PrInO3 perovskite / Boltzmann equation in the hybrid HSE06 / relative coherence contribution to the lattice thermal conductivity at 300 K (BTE, HSE06): 14.47 % / HSE06 Boltzmann-transport lattice thermal conductivity anisotropy (highest/lowest direction) at 300 K: 1.08 / smallest principal value of the HSE06 BTE lattice thermal conductivity tensor at 300 K: 3.30 W m⁻¹ K⁻¹ / average phonon broadening relative to mode frequency at 300 K from the BTE with the HSE06 hybrid functional: 3.84 % / direction-averaged lattice thermal conductivity κ_lat at 300 K from the HSE06 phonon BTE: 3.46 W m⁻¹ K⁻¹ / average lattice thermal conductivity at 300 K for a grain size of 20 nm (HSE06): 1.83 W m⁻¹ K⁻¹
YWN3 [C2/c] / Boltzmann equation in the hybrid HSE06 / relative coherence contribution to the lattice thermal conductivity at 300 K (BTE, HSE06): 4.00 % / HSE06 Boltzmann-transport lattice thermal conductivity anisotropy (highest/lowest direction) at 300 K: 1.94 / smallest principal value of the HSE06 BTE lattice thermal conductivity tensor at 300 K: 5.66 W m⁻¹ K⁻¹ / average frequency-normalised phonon broadening at 300 K at the HSE06 level: 1.7 % / directionally averaged HSE06 κL at 300 K: 7.75 W m⁻¹ K⁻¹
chalcopyrite MgSiAs2 [I-42d] / Boltzmann equation in the hybrid HSE06 / relative coherence contribution to the lattice thermal conductivity at 300 K (BTE, HSE06): 0.63 % / HSE06 Boltzmann-transport lattice thermal conductivity anisotropy (highest/lowest direction) at 300 K: 1.00 / smallest principal value of the HSE06 BTE lattice thermal conductivity tensor at 300 K: 19.91 W m⁻¹ K⁻¹ / average frequency-normalised phonon broadening at 300 K at the HSE06 level: 0.5 % / direction-averaged lattice thermal conductivity κ_lat at 300 K from the HSE06 phonon BTE: 19.93 W m⁻¹ K⁻¹
Nd2Pt2O7 [Fd-3m, No. 227] / Boltzmann equation in the hybrid HSE06 / relative coherence contribution to the lattice thermal conductivity at 300 K (BTE, HSE06): 3.27 % / HSE06 Boltzmann-transport lattice thermal conductivity anisotropy (highest/lowest direction) at 300 K: 1.00 / smallest principal value of the HSE06 BTE lattice thermal conductivity tensor at 300 K: 14.25 W m⁻¹ K⁻¹ / average frequency-normalised phonon broadening at 300 K at the HSE06 level: 1.5 % / directionally averaged HSE06 κL at 300 K: 14.25 W m⁻¹ K⁻¹
LiSrAs [Pnma] / Boltzmann equation in the hybrid HSE06 / relative coherence contribution to the lattice thermal conductivity at 300 K (BTE, HSE06): 6.00 % / HSE06 Boltzmann-transport lattice thermal conductivity anisotropy (highest/lowest direction) at 300 K: 1.79 / smallest principal value of the HSE06 BTE lattice thermal conductivity tensor at 300 K: 1.91 W m⁻¹ K⁻¹ / average phonon broadening relative to mode frequency at 300 K from the BTE with the HSE06 hybrid functional: 2.20 % / directionally averaged HSE06 κL at 300 K: 2.53 W m⁻¹ K⁻¹
zincblende Ge0.5Si0.5 / Boltzmann equation in the hybrid HSE06 / relative coherence contribution to the lattice thermal conductivity at 300 K (BTE, HSE06): 0.23 % / HSE06 Boltzmann-transport lattice thermal conductivity anisotropy (highest/lowest direction) at 300 K: 1.00 / smallest principal value of the HSE06 BTE lattice thermal conductivity tensor at 300 K: 136.17 W m⁻¹ K⁻¹ / average phonon broadening relative to mode frequency at 300 K from the BTE with the HSE06 hybrid functional: 0.15 % / directionally averaged HSE06 κL at 300 K: 136.2 W m⁻¹ K⁻¹
ordered Mg0.5Zn0.5S [P-4m2, No. 115] / Boltzmann equation in the hybrid HSE06 / relative coherence contribution to the lattice thermal conductivity at 300 K (BTE, HSE06): 0.52 % / HSE06 Boltzmann-transport lattice thermal conductivity anisotropy (highest/lowest direction) at 300 K: 1.25 / phonon thermal conductivity κph at 300 K in the direction of poorest heat conduction, calculated with HSE06: 15.0 W m⁻¹ K⁻¹ / average phonon broadening relative to mode frequency at 300 K from the BTE with the HSE06 hybrid functional: 0.94 % / direction-averaged lattice thermal conductivity κ_lat at 300 K from the HSE06 phonon BTE: 17.50 W m⁻¹ K⁻¹
ZnAlSbTe [R3m, No. 160] / Boltzmann equation in the hybrid HSE06 / relative coherence contribution to the lattice thermal conductivity at 300 K (BTE, HSE06): 0.27 % / HSE06 Boltzmann-transport lattice thermal conductivity anisotropy (highest/lowest direction) at 300 K: 1.13 / smallest principal value of the HSE06 BTE lattice thermal conductivity tensor at 300 K: 14.22 W m⁻¹ K⁻¹ / average phonon broadening relative to mode frequency at 300 K from the BTE with the HSE06 hybrid functional: 0.63 % / directionally averaged HSE06 κL at 300 K: 15.41 W m⁻¹ K⁻¹
MgGe(BO3)2 [R-3, No. 148] / Boltzmann equation in the hybrid HSE06 / relative coherence contribution to the lattice thermal conductivity at 300 K (BTE, HSE06): 1.80 % / HSE06 Boltzmann-transport lattice thermal conductivity anisotropy (highest/lowest direction) at 300 K: 1.73 / smallest principal value of the HSE06 BTE lattice thermal conductivity tensor at 300 K: 11.83 W m⁻¹ K⁻¹ / average phonon broadening relative to mode frequency at 300 K from the BTE with the HSE06 hybrid functional: 0.78 % / directionally averaged HSE06 κL at 300 K: 17.58 W m⁻¹ K⁻¹
orthorhombic Ni3(AsO4)2 / Boltzmann equation in the hybrid HSE06 / relative coherence contribution to the lattice thermal conductivity at 300 K (BTE, HSE06): 3.48 % / average frequency-normalised phonon broadening at 300 K at the HSE06 level: 1.4 %
SrIn2P2 [P6_3/mmc, No. 194] / Boltzmann equation in the hybrid HSE06 / relative coherence contribution to the lattice thermal conductivity at 300 K (BTE, HSE06): 1.34 % / HSE06 Boltzmann-transport lattice thermal conductivity anisotropy (highest/lowest direction) at 300 K: 1.47 / smallest principal value of the HSE06 BTE lattice thermal conductivity tensor at 300 K: 5.23 W m⁻¹ K⁻¹ / average phonon broadening relative to mode frequency at 300 K from the BTE with the HSE06 hybrid functional: 1.34 % / direction-averaged lattice thermal conductivity κ_lat at 300 K from the HSE06 phonon BTE: 6.88 W m⁻¹ K⁻¹ / average lattice thermal conductivity at 300 K for a grain size of 20 nm (HSE06): 2.21 W m⁻¹ K⁻¹
LaCrSbO6 [Cc, No. 9] / Boltzmann equation in the hybrid HSE06 / relative coherence contribution to the lattice thermal conductivity at 300 K (BTE, HSE06): 8.84 % / average frequency-normalised phonon broadening at 300 K at the HSE06 level: 2.0 %